| Formula | Space group | System | Functional | Remark | Result |
|---|---|---|---|---|---|
| Al₆AsBSb₆ | R3m | - | PET-OMAD-S (machine-learned potential) | - | cell volume per atom 26.6 A^3/atom |
| Au₂CoCuSn₂ | Immm | - | GGA-PBEsol | not the ground state | total magnetic moment per atom 0.15 μ_B/atom |
| Zr2Ag3 | P4/nmm | - | GGA-PBEsol | - | DOS near EF (about ±0.2 eV) 0.630 states/eV per atom; shear modulus (VRH average) 42.11 GPa; modulus of elasticity (Hill average) 113.7 GPa; single-crystal elastic constant C11 145.7 GPa; single-crystal elastic constant C12 127.2 GPa; single-crystal elastic constant C13 101.7 GPa |
| Cu2Al2S2TeSe | P1 | - | WC | - | direction-averaged hole mass mh (harmonic mean) 0.380 mₑ |
| Ca3SeC3 | P-6m2 | +2% biaxial strain in the (0001) plane, other dimensions held | DD-RSH-CAM | - | theoretical Eg^dir 2.893 eV |
| ordered Mg₀.₅Zn₀.₅Te | P4̄m2 | +1.5% (100) biaxial strain, out-of-plane dimension fixed | r²SCAN | - | theoretical band gap 1.95 eV |
| Co₄HfIr | F4̄3m | - | TM | doubtful: it includes the strain energy of another functional's geometry | ΔHf -0.29 eV atom⁻¹ |
| CdPb₃Sn₂Te₆ | Amm2 | - | r2SCAN+SOC | - | DOS near EF (about ±0.4 eV) 0.121 states/eV per atom |
| AgTiZr | P4/nmm | - | GGA-PBEsol | - | product of resistivity and electron mean free path in the ab plane 11.57 10⁻¹⁶ Ω m²; ρλ along the c-axis 17.18 10⁻¹⁶ Ω m²; VRH Poisson's ratio 0.343; longitudinal wave velocity of the polycrystalline aggregate 4.762 km/s; polycrystalline transverse sound velocity 2.326 km/s; Debye temperature from elastic wave velocities 294.6 K |
| NbCu5 | F-43m | - | r²SCAN | doubtful | electrical resistivity at 300 K 70.5 μΩ-cm |
| OF2 | I41/amd | - | HSE06+D3 | doubtful: two programs disagree under rVV10 | lattice parameter a 7.291 angstrom; cell length c 7.798 angstrom; mean nearest-neighbour (NN) spacing 1.392 angstrom; shortest F–neighbor distance in the first coordination shell 1.392 angstrom; maximum first-shell F–neighbour separation r_max 1.392 angstrom |
| Al₃InN₅Sc | R3m | - | GGA-PBEsol | - | ΔHf -1.11 eV atom⁻¹ |
| CuHfPtZn | F4̄3m | fixed TaPtCuZn cell | GGA-PBEsol | without LO-TO splitting | highest optical phonon frequency at Γ 186 cm⁻¹ |
| Ga₂O₄Sr | Pnma | - | HSE06+BSE | - | real part of the complex refractive index at 589 nm with excitonic effects 2.020 |
| LiNaPRb | R3m | - | HSE | - | cell volume per atom 28.5 A^3/atom |
| InNTi₂ | R3m | - | RPA@r2SCAN | - | ΔHf -1.08 eV atom⁻¹ |